Calculated properties

CaMgCd2O4 [Pmn21] by DFT (r2SCAN) → electronic permittivity 3.78, lowest optical vibration at Γ 61 cm⁻¹, highest vibration at Γ, with the longitudinal shift 599 cm⁻¹, mean frequency of the polar vibrations 319 cm⁻¹
Sr3Sc2Si3O12 [Ia-3d] by r2SCAN0 → electronic permittivity 3.07, lowest optical vibration at Γ 96 cm⁻¹, highest vibration at Γ, with the longitudinal shift 997 cm⁻¹
InRhO3 [R-3] by DFT (r2SCAN) → electronic permittivity 7.00, lowest optical vibration at Γ 137 cm⁻¹, highest vibration at Γ, with the longitudinal shift 639 cm⁻¹, mean frequency of the polar vibrations 279 cm⁻¹
strontium bromate (Sr(BrO3)2) [P2_1] by DFT (r2SCAN) → electronic permittivity 2.77, lowest optical vibration at Γ 37 cm⁻¹, highest vibration at Γ, with the longitudinal shift 862 cm⁻¹